Within optPBE-vdW, P substituting for B (10-fold site) in Mn5B3 (Fmmm) (1 in 12) is found to have a density of states N(E) averaged over approximately EF ± 0.4 eV of 0.867 states/eV per atom, a spin polarization near the Fermi level of 23.27 %, a M_tot per cell of 25.95 μ_B and a largest atomic spin magnetic moment of 1.404 μ_B.
A (101)-oriented film of Au2SiTe4 (around 10 Å in thickness, indices relative to the ordered structure's axes, outermost Te exchanged for S) was studied in GGA-PBEsol, where its density of states N(E) averaged over approximately EF ± 0.2 eV equals 0.518 states/eV per atom.
Within r2SCAN+SOC, the point defect Ge_Sn (site 2 of 3) in La2PdCu3Sn4 (C222) (1 out of 12) is found to have a density of states N(E) averaged over approximately EF ± 0.4 eV of 0.417 states/eV per atom.
Sc6Co3AsP2 (C2) was studied in SevenNet-0 (machine-learned potential), where its isotropic shear modulus μ (Hill approximation) equals 25.98 GPa, its Hill-averaged Young's modulus equals 71.54 GPa, its highest Γ-point phonon frequency of the simulation cell equals 265.7 1/cm, its ΔE_mix vs. Amm2 Sc2CoAs and Amm2 Sc2CoP equals 5.928 meV per atom, its VRH Poisson's ratio equals 0.377 and its longitudinal wave velocity of the polycrystalline aggregate equals 5.265 km/s.
Within HSE06+D3, a two-dimensional structure of BSe (P-3m1) (3-layer) is found to have an electron band mass of 0.33 mₑ.
The point defect Ga_Be in Be3ZnTe4 (P-43m) (1 out of 12) was studied in r2SCAN+D3(BJ), where its theoretical max. energy gap near EF equals 1.372 eV and its theoretical ε(lowest unoccupied) − ε(highest occupied) equals 0.000 eV.
Sr3Cu2Ge3 (Cmcm) was studied in GGA-PBEsol, where its E_f equals -0.46 eV atom⁻¹.
Within r2SCAN+D3(BJ), the point defect Al_Ni in Ni2PTe2 (P6_3/mmc) (1 out of 12) is found to have an a-axis length of 3.631 Å, a unit-cell edge length c of 17.14 Å, an average of the 7 shortest interatomic distances from the doping site of 2.588 Å and a ΔV_atom/V_atom of 1.343 %.
Within r2SCAN+D3(BJ)-ATM, the (110) surface of Mg4Au5Al (P4/mmm) (9.2 Å film) (remark: doubtful: it includes the strain energy of another functional's geometry) is found to have a specific surface energy of 1.04 J/m².
The (110) face of TaCoNiAl (F-43m) (8.3 Å thick layer) was studied in LDA, where its vacuum work function equals 4.68 eV.
Within MACE-MPA-0 (machine-learned potential), RhCo3 (P6_3/mmc) is found to have an E_f of 0.02 eV atom⁻¹.
Within r²SCAN, the neutral point defect v_B (site 2 of 2) in VCrB2 (Amm2) (periodic cell with 28 atoms) is found to have a density of states N(E) averaged over approximately EF ± 0.4 eV of 0.451 states/eV per atom.
Within r²SCAN, Ga5AlN3As3 (P31m) is found to have a density of states N(E) averaged over approximately EF ± 0.4 eV of 0.107 states/eV per atom.
Within DSH, YSc3O6 (Pmn2_1) is found to have a theoretical band gap of 5.19 eV.
Within MACE-MPA-0 (machine-learned potential), LaLuO3 (R-3) is found to have an incompressibility of 122 GPa.
The point defect Br_S (site 1 of 3) in Zn8S3Se4Te (Pm) (1 out of 6) was studied in GGA-PBEsol, where its theoretical max. energy gap near EF equals 0.788 eV and its theoretical ε(lowest unoccupied) − ε(highest occupied) equals 0.000 eV.